DFT results

With ωB97X-D3(BJ), we obtain for gaseous Hf(NEt2)2⁺ (doublet, rearranged, cation of: bis(diethylamido)hafnium) a smallest Hf–N separation of 1.968 Å.